First-principles data

r2SCAN+rVV10 run on CH₂ on clean anatase TiO₂(101), molecularly adsorbed at 0.86 per nm² finished: net QTAIM charge of the adsorbate = 0.34 e, adsorption-induced vacuum level shift = -0.29 eV, absolute value of the Hirshfeld magnetic moment on the adsorbate = 0.00 μ_B
r2SCAN+rVV10 run on Ru(EtCp)2 adsorbed on amorphous HfO2 with 6.7 OH per nm², molecularly adsorbed at 0.84 per nm² (remark: one small patch, and a learned potential made the glass) finished: net QTAIM charge of the adsorbate = 0.02 e, adsorption-induced vacuum level shift = -0.07 eV
r2SCAN+rVV10 run on SiH2(NMe2)2 adsorbed on bare Mo(110), molecularly adsorbed at 0.89 per nm² finished: net QTAIM charge of the adsorbate = -0.59 e, change in work function on adsorption (ΔΦ) = -0.99 eV
r2SCAN+rVV10 run on EtOH adsorbed on TiN(111), with a full layer of NH in the places of the next N, molecularly adsorbed at 1.08 per nm² (remark: an idealized termination) finished: net QTAIM charge of the adsorbate = -0.03 e, change in work function on adsorption (ΔΦ) = 0.36 eV
rev-vdW-DF2 run on CH₂CHC(O)CHCCHC* on Rh(111) finished: net atoms-in-molecules (AIM) charge of the adsorbate = -0.89 e, adsorption-induced work function shift Δφ for a surface area of 1.01 nm² per adsorbate = -0.73 eV, ω_max of the adsorbate (harmonic) = 3111 1/cm
r2SCAN+rVV10 run on CO on Si(100)-(2×1) with each dimer atom capped by a single H, molecularly adsorbed at 0.85 per nm² (remark: at best metastable, as a reacted form is lower in r2SCAN+rVV10) finished: net QTAIM charge of the adsorbate = -0.03 e, adsorption-induced vacuum level shift = 0.01 eV
rev-vdW-DF2 run on Al(CH₂CHCH₂)(CH₃) on Al/Rh-terminated RhAl(110) finished: net atoms-in-molecules (AIM) charge of the adsorbate = 0.37 e, adsorption-induced work function shift Δφ for a surface area of 1.01 nm² per adsorbate = -0.55 eV, ω_max of the adsorbate (harmonic) = 3079 1/cm
r2SCAN+rVV10 run on HF on the hydroxylated (0001) face of alpha-phase Al₂O₃ bearing 15.3 bridging OH nm⁻², molecularly adsorbed at 0.73 per nm² finished: net QTAIM charge of the adsorbate = -0.08 e, adsorption-induced vacuum level shift = 0.50 eV
rev-vdW-DF2 run on CH₂C(CH)CH₂ on the Ru/Si-terminated CsCl-type RuSi(110) surface finished: net atoms-in-molecules (AIM) charge of the adsorbate = -1.00 e, adsorption-induced work function shift Δφ for a surface area of 0.97 nm² per adsorbate = -0.55 eV, ω_max of the adsorbate (harmonic) = 3107 1/cm
rev-vdW-DF2 run on Al(CH3CH(CH2)CH3)3F adsorbed on Al/Ir-terminated IrAl(110) (remark: a bond is so stretched that an adsorbate may be little more than its pieces) finished: net atoms-in-molecules (AIM) charge of the adsorbate = -0.47 e, adsorption-induced work function shift Δφ for a surface area of 1.79 nm² per adsorbate = -0.70 eV, ω_max of the adsorbate (harmonic) = 3006 1/cm
rev-vdW-DF2 run on Ti(CH3) adsorbed on Si-terminated C49-TiSi2(021) (axes a < c < b) finished: net atoms-in-molecules (AIM) charge of the adsorbate = 0.48 e, adsorption-induced work function shift Δφ for a surface area of 1.36 nm² per adsorbate = -0.62 eV, ω_max of the adsorbate (harmonic) = 3038 1/cm
r2SCAN+rVV10 run on SiCl₄ on a GaN(0001) slab with NH₂ on three out of four top Ga atoms and NH₃ on the others, molecularly adsorbed at 0.95 per nm² (remark: the slab has an unscreened polarization field; at best metastable, as a reacted form is lower in r2SCAN+rVV10) finished: net QTAIM charge of the adsorbate = 0.00 e, adsorption-induced vacuum level shift = -0.07 eV